## TiO₂ in P4₂/mnm, on the lattice of SnO2
r2SCAN results
lowest optical phonon frequency at Γ (imaginary shown as negative): -311.3 cm⁻¹

## Ga₂AlAsSb₂ in P3m1
PBEsol results
lowest optical phonon frequency at Γ (imaginary shown as negative): 40.42 cm⁻¹